Calculated properties

## Ru₄IrCu₃Al₆ (space group Amm2, #38)
r2SCAN meta-GGA results
formation energy per atom: -0.51 eV per atom

## Pb₃Sn₂SSe₄ (space group R3m, #160)
DFT (PBEsol) results
formation energy per atom: -0.50 eV per atom

## Ge2STe (space group Cm)
MS2 results
remark: doubtful: it includes the strain energy of another functional's geometry
formation energy per atom: -0.11 eV per atom

## ordered Ba₀.₅Sr₀.₅TiO₃ (space group P4/mmm, #123)
revPBE results
remark: doubtful: it includes the strain energy of another functional's geometry
formation energy per atom: -3.17 eV per atom

## zinc-blende AlAs (space group F-43m)
DFT (PBE) results
formation energy per atom: -0.49 eV per atom
observed: formation enthalpy -0.603 eV/atom (298 K)

## AuCuSn₂ (space group P6̄m2, #187)
DFT (PBEsol) results
formation energy per atom: -0.15 eV per atom

## tricopper silicide (space group I4/mmm, #139)
revPBE results
remark: doubtful: it includes the strain energy of another functional's geometry
formation energy per atom: 0.00 eV per atom
observed: Cu3Si (phase not stated): formation enthalpy -13.6 kJ/mol

## Pb2MoWO8 (space group I-4)
DFT (PBE) results
formation energy per atom: -1.93 eV per atom

## ordered BiSBr₀.₅Cl₀.₅ (space group Pmn2₁, #31)
PET-MAD-S 1.6+D3(BJ) (machine-learned potential) results
formation energy per atom: -0.84 eV per atom

## TiNbSi₂ (space group Immm, #71)
DFT (PBE) results
formation energy per atom: -0.46 eV per atom

## NbW2Si6 (space group C2/m)
PET-MAD-S 1.6 (machine-learned potential) results
formation energy per atom: -0.36 eV per atom

## Ge₆SiC₃ (space group Cm, #8)
PBE+D3(BJ) results
remark: doubtful: it includes the strain energy of another functional's geometry
formation energy per atom: 0.44 eV per atom

## Mg₂Mn₃O₈ (space group C2/m, #12)
r2SCAN meta-GGA results
formation energy per atom: -2.39 eV per atom

## In4As3P (space group P-43m)
r2SCAN meta-GGA results
formation energy per atom: -0.38 eV per atom

## As2Se3 (space group C2/m), sheet, 1 layer
DFT-LDA results
remark: doubtful: it includes the strain energy of another functional's geometry
formation energy per atom: -0.04 eV per atom

## RuCoIr2Si8 (space group Cmmm)
MACE-MPA-0 (machine-learned potential) results
formation energy per atom: -0.43 eV per atom

## FeCo₃PtNi₃ (space group Pmm2, #25)
DFT (PBEsol) results
formation energy per atom: -0.03 eV per atom

## AlZr (space group P-6m2)
SevenNet-0 (machine-learned potential) results
formation energy per atom: -0.30 eV per atom
observed: AlZr (Cmcm): formation enthalpy -85 kJ/mol, or -0.44 eV/atom

## Ta3Se2S2 (space group Cm)
DFT-LDA results
remark: doubtful: it includes the strain energy of another functional's geometry
formation energy per atom: -0.93 eV per atom

## Zr₅CN₄ (space group I4/mmm, #139)
DFT (PBE) results
formation energy per atom: -1.61 eV per atom

## hexagonal Laves phase CaMg₂
DFT (PBE) results
formation energy per atom: -0.11 eV per atom
observed: formation enthalpy -38.911 kJ/mol (298 K)

## Tl3NS3 (space group R3m)
r2SCAN meta-GGA results
remark: doubtful: it includes the strain energy of another functional's geometry
formation energy per atom: 0.02 eV per atom

## Fe2P-type Pt₂Ge
DFT (PBE) results
formation energy per atom: -0.34 eV per atom

## tin dioxide (space group Pbca, #61)
MACE-MPA-0 (machine-learned potential) results
formation energy per atom: -1.77 eV per atom
observed: SnO2 (tetragonal, P42/mnm): formation enthalpy -577.6 kJ/mol (298.15 K)